| crystal | space group | system | theory | remark | result | lab value |
|---|---|---|---|---|---|---|
| KLi6BiO6 | R-3m | +1.5% uniaxial strain along [1-100] | PBE | - | lowest optical phonon at the zone centre (negative if imaginary) 79.58 cm⁻¹; mean electronic relative permittivity 3.848; long-wavelength refractive index (mean over directions) 1.962 | - |
| sphalerite (ZnS) | - | +2.25% shear strain between [001] and [110] | GW (G₀W₀@PBE) | - | calculated band gap 3.3 eV | unstrained ZnS (β, F-43m): band gap = 3.6 eV (0 K) |
| Fe5Co2Pt3 | P4/mmm | on the lattice of Fe5Co2Ni3 | PBE | - | mean distance to the nearest neighbour 2.447 Å; mean distance from the Pt site to its 12 nearest neighbours 2.580 Å | - |
| TlBiS2 | R-3m | - | PBE | - | calculated smallest direct gap 0.485 eV | band gap = 0.4 eV |
| HfCo2 | Fd-3m | - | PBEsol | - | largest spin moment on one atom 0.162 μB; transverse speed of sound in a polycrystal 2.868 km/s; elastic Debye temperature 404.9 K | Debye temperature = 368 K (from elastic constants) |
| BaSrHf2O6 | P4/mmm | +4.5% shear strain between [001] and [110] | r2SCAN | doubtful: the result may have an error that comes from the set-up or the analysis | mean electron effective mass 0.48 m_e | - |
| Ge2Sb2S5 | Cm | +0.8% uniaxial strain along [001] | HSE06@PBE | doubtful: the cells may differ in a second way, such as a distortion that only some of them made, so their differences needn't come from the stated change | calculated band gap 0.6 eV | - |
| GaAl4P5 | Imm2 | at 1.5 GPa | PET-OMAD-S (machine-learned potential) | - | volume 20 Å³/atom | - |